DFT results

We ran DFT-PBEsol on LaIn₆ [P4/nbm] and found that its unit-cell parameter a is 6.580 angstrom, its unit-cell parameter c is 8.544 angstrom, its crystallographic density Dx is 7.433 g/cm3, its mean NN distance is 2.925 angstrom and its average distance from In to its 5 nearest neighbors is 3.018 angstrom.
We ran rVV10 on ordered SnSSe₀.₅Te₀.₅ [Cm] and found that its unit-cell parameter a is 25.36 angstrom, its b-axis length is 3.889 angstrom, its unit-cell parameter c is 6.794 angstrom, its crystallographic density Dx is 5.221 g/cm3, its mean NN distance is 2.739 angstrom and its angle β between the conventional lattice vectors a and c is 105.3 °.
When KLaSn2O6 [P4/mmm] is calculated with DFT-PBE, the unit-cell parameter a is 4.095 angstrom, the unit-cell parameter c is 8.260 angstrom, the crystallographic density Dx is 6.132 g/cm3, the mean NN distance is 2.209 angstrom and the average distance from Sn to its 6 nearest neighbors is 2.069 angstrom.
When Mo substituting for Ta in monoclinic LaTaO4 [P21/c] (1 in 4) is calculated with DFT-PBE, the unit-cell parameter a is 7.748 angstrom, the b-axis length is 5.567 angstrom, the unit-cell parameter c is 7.861 angstrom, the average distance from the dopant site to its 6 nearest neighbors is 1.992 angstrom and the relative change in mean atomic volume is -0.397 %.
When ordered In₀.₅Ga₀.₂₅Al₀.₂₅Sb [Cm] is calculated with DFT (LDA), the unit-cell parameter a is 7.687 angstrom, the b-axis length is 4.443 angstrom, the unit-cell parameter c is 14.74 angstrom, the crystallographic density Dx is 5.450 g/cm3, the mean NN distance is 2.691 angstrom and the average distance from Sb to its 4 nearest neighbors is 2.721 angstrom.
When Ni_Ti in orthorhombic perovskite BaTiO₃ (doped with 16.7% nickel and biaxially strained by +1% in the (001) plane) is calculated with DFT (LDA), the unit-cell parameter a is 3.974 angstrom, the b-axis length is 5.661 angstrom, the unit-cell parameter c is 5.521 angstrom, the average distance from the dopant site to its 6 nearest neighbors is 1.947 angstrom and the relative change in mean atomic volume is -1.421 %.
When Te substituting for Se in rock-salt CaSe [Fm-3m] (1 in 16) is calculated with DFT (r2SCAN), the unit-cell parameter a is 5.974 angstrom, the average distance from the dopant site to its 6 nearest neighbors is 3.072 angstrom and the relative change in mean atomic volume is 1.551 %.
When GdYPt₂Bi₂ [R3m] is calculated with DFT-PBEsol, the unit-cell parameter a is 4.713 angstrom and the unit-cell parameter c is 23.10 angstrom.
We ran DFT-PBE on B1 SrS and found that its unit-cell parameter a is 6.060 angstrom, its crystallographic density Dx is 3.571 g/cm3, its mean NN distance is 3.030 angstrom and its average distance from Sr to its 6 nearest neighbors is 3.030 angstrom. As measured, it has a = 6.02 Å (cubic) and a density of 3.643 g/cm³.
When Ag_Li in Li [P3̄m1] (on 1 of 72 sublattice sites) is calculated with DFT-PBEsol, the unit-cell parameter a is 3.053 angstrom, the unit-cell parameter c is 4.980 angstrom, the average distance from the dopant site to its 12 nearest neighbors is 2.919 angstrom and the relative change in mean atomic volume is -1.415 %.
We ran DFT-PBEsol on Sb_Sn in CdSnS₃ [R32] (on 1 of 6 sublattice sites) and found that its unit-cell parameter a is 6.612 angstrom, its unit-cell parameter c is 17.55 angstrom, its average distance from the dopant site to its 6 nearest neighbors is 2.633 angstrom and its relative change in mean atomic volume is 0.706 %.
When B_C (next to 4 V and 2 W) in WVC₂ [Pmm2] (25% B doping) is calculated with DFT (r2SCAN), the unit-cell parameter a is 2.805 angstrom, the b-axis length is 2.888 angstrom, the unit-cell parameter c is 5.003 angstrom, the average distance from the dopant site to its 6 nearest neighbors is 2.182 angstrom and the relative change in mean atomic volume is 2.491 %.
When gamma′-Cu₃Al is calculated with DFT-PBE, the unit-cell parameter a is 4.243 angstrom, the b-axis length is 5.217 angstrom, the unit-cell parameter c is 4.531 angstrom, the crystallographic density Dx is 7.207 g/cm3, the mean NN distance is 2.600 angstrom and the minimum atomic pair distance r_min is 2.598 angstrom.
We ran DFT (r2SCAN) on Zn_Ir in RuIr₂NiSi₈ [Cmmm] (on 1 of 4 sublattice sites) and found that its unit-cell parameter a is 7.871 angstrom, its b-axis length is 11.43 angstrom, its unit-cell parameter c is 3.921 angstrom, its average distance from the dopant site to its 8 nearest neighbors is 2.511 angstrom and its relative change in mean atomic volume is 0.756 %.
We ran DFT-PBEsol on ScIn₂AlO₆ [R3] and found that its unit-cell parameter a is 5.265 angstrom and its unit-cell parameter c is 13.96 angstrom.
When rhombohedral Sb [R-3m] is calculated with DFT-PBE, the unit-cell parameter a is 4.377 angstrom, the unit-cell parameter c is 11.49 angstrom, the crystallographic density Dx is 6.363 g/cm3, the mean NN distance is 2.954 angstrom and the minimum atomic pair distance r_min is 2.954 angstrom. Experimentally, it has a = 4.307, c = 11.273 Å (A7, 299 K) and a density of 6.68 g/cm³ (grey, 293 K).